Simulation summary

compound & space group & system & functional & result \\
\hline
LiOsSb2O6 & R3 & - & SevenNet-0 (machine-learned potential) & single-crystal elastic constant C11 101.0 GPa; single-crystal elastic constant C12 60.37 GPa; single-crystal elastic constant C13 21.56 GPa; single-crystal elastic constant C33 53.05 GPa; single-crystal elastic constant C44 7.34 GPa \\
In4AlP4Sb & Imm2 & +3% biaxial strain in the (001) plane, other dimensions held & r2SCAN & median of the energy distribution of optical transitions 3.995 eV; strain-induced change in total energy 20.31 meV per atom; direction-averaged in-plane stress σ$_{ip}$ (positive for tension) 3.896 GPa \\
Sr3WSe6 & C2/m & - & PBEsol & 589 nm reflectivity 21.09 %; RI at 589 nm 1.769; extinction coefficient κ (λ = 589 nm) 1.140; RI at 193 nm 1.594; extinction coefficient κ (λ = 193 nm) 1.806 \\
Bi$_4$Ta$_3$Hf$_2$ & Cm, No. 8 & - & WC & computed VBM–CBM gap 0.00 eV \\